crystal	symmetry	case	method	remark	result
ordered InP<sub>0.6</sub>As<sub>0.2</sub>Sb<sub>0.2</sub>	Cm	+2.25% biaxial strain in the (001) plane	PBE0-1/3	-	computed minimum direct band gap 1.473 eV
Zr<sub>2</sub>N	I4<sub>1</sub>/amd	+3% biaxial strain in the (001) plane	DFT-HSE06	without LO-TO splitting	maximum zone-center phonon frequency (no LO-TO splitting) 550 1/cm